ordered Sn0.5Ge0.5Se2 (space group P1), Te on the Se site (Te_Se) (site 3 of 4), 1/24 substitution by PBEsol -> calculated largest energy gap near the Fermi level 1.040 eV, calculated E_LUMO − E_HOMO 1.040 eV
K2NaRhF6(110) surface (space group Fm-3m), 11.8-Å-thick slab by PBEsol -> valence band maximum below the vacuum level 4.94 eV